Simulation summary

crystal; case; method; remark; result
amorphous In-Ga-Zn oxide (In:Ga:Zn = 10:1:1); "15 O atoms (those within 4 Å of the defect) at an O vacancy holding one H (charge -1; as H on metal; the missing O was bonded to 4 In; nearest metals In at 2.0 Å, In at 2.0 Å, In at 2.5 Å, In at 2.5 Å and Zn at 3.4 Å)"; DFT (r2SCAN); "not checked against measurements; a learned potential made the glass; it may ionize in a larger cell; metals trap two of the electrons, and in HSE06 such forms are almost never as stable as charge +1; without the cell's charged background, about 0.2 eV higher per unit of positive charge"; mean O 1s binding energy shift in the initial-state approximation, relative to the same atoms without the defect -0.06 eV
a free-standing (010) film of 6 cation layers cut from monoclinic (P21/c) Hf0.5Zr0.5O2; Hf and Zr in alternate planes, with 2 × (O replaced by 2 F) on each face per 27 Å² cell; r²SCAN+rVV10; not checked against measurements; "Δd_1,2/d_bulk (cation layers counted from the higher-vacuum-level face) 0.7 %; Δd_2,3/d_bulk (cation layers counted from the higher-vacuum-level face) 0.0 %; Δd_3,4/d_bulk (cation layers counted from the higher-vacuum-level face) 0.0 %; Δd_4,5/d_bulk (cation layers counted from the higher-vacuum-level face) -0.1 %; Δd_5,6/d_bulk (cation layers counted from the higher-vacuum-level face) 0.4 %"